Calculated properties

When Si at the hcp Ru Σ13 (31-40)[0001] symmetric tilt boundary (one solute atom per 0.83 nm²) is calculated with r²SCAN (remark: only its sign was checked against measurements; the host has moments that may be an artifact), the change in ideal work of separation per segregant atom, Rice-Wang thermodynamic model, segregant at its most favourable site on either fracture surface (negative if embrittling) is -0.44 eV and the segregation-induced change in ideal work of fracture per unit area, solute at its most stable site on either fracture surface is -0.08 J/m².
We ran HSE on the point defect Cu<sub>i</sub> in α-quartz SiO<sub>2</sub> (P3<sub>2</sub>21) (charge +2, spin 1/2, about C1 symmetry, nucleus: O with 2 Si at 1.63 to 1.66 Å, 2.44 Å from the atom with the most spin) and found that its p-projected spin magnetization within the atom's PAW sphere is 0.010 electrons.
When the reaction CH3CH(CH3)NC(CH3)(O)NCH(CH3)CH3* → CH3CH(CH3)NC(CH3)(O)NC(CH3)CH3* + H* on Co(0001) is calculated with harmonic transition-state theory on rev-vdW-DF2 (remark: this method missed its lab check on barriers), the log10 k<sub>f</sub>(200 °C) in s⁻¹ is 9.3, the log10 k<sub>f</sub>(300 °C) in s⁻¹ is 9.9, the log10 k<sub>f</sub>(400 °C) in s⁻¹ is 10.3 and the log10 of the reverse reaction rate per site in s⁻¹ at unit coverages and 300 °C is 5.9.
We ran HISS on Cl interstitial in amorphous Ga-Zn-O (Ga:Zn = 1:5) (at a site where it rests at charge -1 as a chloride ion, with Cl bonded to Zn at 2.38 Å, Zn at 2.42 Å, Zn at 2.57 Å, Zn at 2.74 Å, Fermi level at the conduction band minimum, against ½Cl2) (remark: a learned potential made the glass; not checked against measurements; one site in one model; includes a lasting rearrangement of the glass) and found that its E<sub>form</sub>, charge state -1 is -2.17 eV.
When a Zn atom (neighbours O at 1.94, 2.15 and 2.26 Å; H at 1.62 Å; nearest metal Zn at 2.80 Å; 1.34 Å from the defect) at an O vacancy holding one H (charge 0; as H on metal; the missing O was bonded to 1 In and 2 Zn; nearest metals Zn at 1.3 Å, Zn at 2.1 Å, In at 2.1 Å, Ga at 3.1 Å and Zn at 3.7 Å) in a-InGaZnO<sub>4</sub> (low density, 5.53 g/cc) is calculated with r²SCAN (remark: not checked against measurements; a learned potential made the glass; it may ionize in a larger cell; the isotropic part lacks core polarization; this form is never the stable one in HSE06), the Fermi contact term a<sub>iso</sub> for ⁶⁷Zn is 69.8 MHz, the principal value of A(⁶⁷Zn) with the smallest magnitude is 61.9 MHz, the ⁶⁷Zn hyperfine principal value (intermediate in magnitude) is 66.1 MHz and the ⁶⁷Zn hyperfine coupling A<sub>zz</sub> (largest-magnitude principal value) is 81.2 MHz.
When a-In-Ga-Zn-O (In:Ga:Zn = 3:2:1) containing an O_i defect (at a site where it rests at charge 0 as a peroxide ion, with O bonded to In at 2.35 Å, In at 2.38 Å, In at 2.44 Å, and O bonded to In at 2.13 Å, In at 2.17 Å, In at 2.43 Å) is calculated with r²SCAN (remark: a learned potential made the glass; not checked against measurements, and a related check on crystals missed; one site in one model), the (2-/0) defect level above the top of the valence band is 0.52 eV.
We ran one-shot HSE06 on r2SCAN+rVV10 orbitals and geometries on anatase TiO<sub>2</sub> (101) (bulk I41/amd, free-standing slab, 4 cation layers) (2×1 cell, with 4 H2O taken up on each face per 39 Å² cell) (remark: not checked against measurements; some molecules are loosely bound and turn easily; sensitive to the arrangement of H) and found that its ionization energy shift with respect to the bare film (referenced to the bulk band edge, average of both faces) is -0.13 eV.
When Hf(OMe)4 adsorbed on TiN(111), with a full layer of O in the places of the next N, and H on one O in three (coverage 1.08 per nm², intact) is calculated with vdW-DF2 (remark: an idealized termination), the shortest Hf(adsorbate)-O(surface) bond length is 2.28 Å.
We ran transition-state theory on optB88-vdW//r2SCAN+rVV10 on the reaction Mo(NMe2)4 → C8H23MoN4* + H* (by C-H scission; Mo(NMe2)4 = tetrakis(dimethylamido)molybdenum) at a full inhibitor layer of butanethiol (bound by BuSH → C4H9S* + ½ H2; 5.9 per nm²), less one molecule per cell, on Mo (110), bare (1.54 nm² cell, gas at 10 Pa) (remark: not checked against measurements; a higher saddle may lie on the way; an unconfirmed saddle; with estimated vibrations) and found that its log10 of the reactive uptake coefficient at 250 °C is -36.0.
We ran HSE on the (V<sub>N</sub>–O<sub>N</sub>) defect complex in β-Si<sub>3</sub>N<sub>4</sub> (charge +1, spin 1/2, on the N site with 3 Si at a mean 1.73 Å and the N site with 3 Si at a mean 1.74 Å, about Cs symmetry, nucleus: N with 3 Si at 1.71 to 1.73 Å, 2.79 Å from the atom with the most spin) (remark: this charge is never the stable one) and found that its a<sub>iso</sub>(¹⁴N) is 27.7 MHz, its ¹⁴N anisotropic hyperfine constant b (A∥ = a + 2b) is 6.77 MHz, its C<sub>Q</sub>(¹⁴N) is -1.69 MHz, its η<sub>Q</sub> is 0.24, its Voronoi atomic spin population ρ is 0.125 electrons and its net s-electron spin within the atom's projector augmented-wave sphere is 0.010 electrons.
When the gas-phase dipolar dissociation e⁻ + Sn(SH) → Sn⁺ + SH⁻ + e⁻ is calculated with r2SCAN-D4//ωB97X-D3(BJ) (remark: not checked against measurements), the E<sub>th</sub> (thermochemical, 0 K) is 8.09 eV.
When the aqueous-phase Si-Si bond-breaking reaction of HF with SiH<sub>2</sub>(OH)-Si(SiH<sub>3</sub>)<sub>2</sub>GeH<sub>3</sub> (a model compound for SiGe) (3 further explicit waters, etchant at 1 mol/L, associative path) is calculated with ωB97M-V/SMD//B3LYP-D4 (remark: this method missed its lab check; the change with temperature is unreliable), the activation free energy at 80 °C (largest rise from the reactants or any earlier minimum) is 64.6 kJ mol⁻¹ and the log10 of the pseudo-first-order Eyring rate constant per bond in s⁻¹ at 80 °C and 1 mol/L etchant is 3.3.
When an In atom (bonded to 5 O at 2.05 to 2.19 Å) in amorphous indium-zinc oxide (1:2 In:Zn) (defect-free, quenched sample 2) is calculated with r2SCAN with semicore states (remark: such values missed their lab check, which had only other elements; a learned potential made the glass), the C_Q (e²qQ/h) of ¹¹⁵In is -68 MHz.
We ran scalar-relativistic PBE0 on a free pair of neutral gold and mercury atoms (lowest electronic state found, head-on collision, by centre-of-mass energy) (remark: not checked against measurements) and found that its distance of closest approach r<sub>0</sub> at E = 1 eV is 2.186 Å, its distance of closest approach r<sub>0</sub> at E = 3 eV is 2.044 Å, its distance of closest approach r<sub>0</sub> at E = 10 eV is 1.829 Å, its distance of closest approach r<sub>0</sub> at E = 30 eV is 1.594 Å, its distance of closest approach r<sub>0</sub> at E = 100 eV is 1.311 Å and its distance of closest approach r<sub>0</sub> at E = 300 eV is 1.053 Å.
We ran HSE06 on r2SCAN+rVV10 geometries on polar orthorhombic (Pca21) Hf0.5Zr0.5O2 with Ca on 3.12% of the cation sites and compensating vacancies on 1.56% of the O sites ((001) film at -3% biaxial strain, one quasi-random Zr16Hf15CaO63 cell, lowest unconstrained path found for polarization reversal in 32 formula units) (remark: not checked against measurements; the path passes a structure below both polar states) and found that its polarisation switching barrier is 27.1 meV per formula unit.
We ran PBEsol on rescaled r2SCAN geometries on a free-standing 0.57 nm diameter [111] nanowire of Ta (Im-3m) (4 atoms per repeat, 300 K, current along the wire) (remark: not checked against measurements; partly reconstructed from the ideal cut) and found that its ballistic conductance is 5.35 G₀, its ballistic conductance per unit area is 1.67 ×10¹⁵ S/m², its Sharvin conductance per unit area relative to the bulk value is 0.926, its electrical conductivity normalized to the bulk value for the same constant relaxation time is 0.978 and its majority-spin fraction of the ballistic conductance is 46 %.
We ran rev-vdW-DF2//r2SCAN+rVV10 on the ligand transfer F* + Hhfac → hfac* + HF, which hands hfac to a top La atom (originally bonded to 9 F) on LaF3(0001) (1.33 nm² cell) (remark: not checked against measurements) and found that its adsorption energy of the unreacted molecule (negative = exothermic) is -0.89 eV, its ΔE<sub>r</sub> from isolated reactants to desorbed products is -0.19 eV and its ΔE from separated reactants to adsorbed products, prior to desorption is -0.13 eV.
We ran ωB97M-V//r2SCAN+rVV10 on the reaction SiH2(g) + H* → SiH3* (insertion in a surface bond) at a surface C atom at a step's edge on 4H-SiC(0001) with bilayer steps and an adsorbed H layer (2.62 nm² cell) (remark: not checked against measurements; a barrierless path may exist; a structure isn't fully relaxed) and found that its relative energy of the transition state (zero = separated reactants) is 0.71 eV.
When an O atom (bonded to 3 In at 2.03 to 2.12 Å) in amorphous 3:1:2 indium-gallium-zinc oxide (defect-free, quenched sample 3) is calculated with r2SCAN with semicore states (remark: such values missed their lab check; a learned potential made the glass), the electric quadrupole coupling constant C_Q of the O-17 nucleus is 6.13 MHz.
When the gas-phase dissociative ionization e⁻ + Cu(acac)(CO) → Cu(acac) + CO⁺ + 2 e⁻ (acac: acetylacetonato) is calculated with PBE0-D3(BJ)//ωB97X-D3(BJ) (remark: not checked against measurements), the E<sub>th</sub> (thermochemical, 0 K) is 15.62 eV.
When Al-doped monoclinic HfO<sub>2</sub> (P21/c) with Al on 6.25% of cation sites and charge-compensating vacancies on 1.56% of O sites (clamped to the polar phase's (111) plane at +2% biaxial strain, in its own lowest orientation, one quasi-random Hf30Al2O63 cell) is calculated with HSE06 on r2SCAN+rVV10 geometries (remark: not checked against measurements), the film energy relative to the polar orthorhombic phase (Pca2_1) film is 15.1 meV per formula unit.
When the gas-phase reaction SnH2(NCMe) → SnH2 + MeCN (NCMe: acetonitrile) is calculated with PBE0-D3(BJ) (remark: not checked against measurements), the bond dissociation enthalpy (BDE) at 298 K is 61.9 kJ mol⁻¹ and the entropy change of the reaction at 298 K and 1 bar is 119 J/(mol K).
When a free-standing 1.27 nm diameter [111] nanowire of NiAl (Pm-3m) (54 atoms per repeat, as Al27Ni27, 300 K, current along the wire) is calculated with RPBE on rescaled r2SCAN geometries (remark: not checked against measurements), the ballistic conductance is 13.5 G₀, the ballistic conductance per unit area is 0.791 ×10¹⁵ S/m², the Sharvin conductance per unit area relative to the bulk value is 0.756 and the electrical conductivity normalized to the bulk value for the same constant relaxation time is 0.498.
When a Ga atom (bonded to 4 N at 1.94 to 1.95 Å; 6.1 Å into the GaN from the interface at the Ga face (0001) of GaN) in a stack of Al2O3 on GaN(0001) is calculated with PBEsol ΔSCF on HSE06 geometries (remark: atoms' shifts narrowly missed their lab check; one small model of the interface; the glass has partly ordered), the Ga 2p binding energy shift relative to the average inside the GaN layer is 0.00 eV, the initial-state Ga 2p CLS (vs. GaN interior average) is 0.00 eV and the final-state contribution to the Ga 2p core-level shift relative to the mean line inside the GaN is 0.00 eV.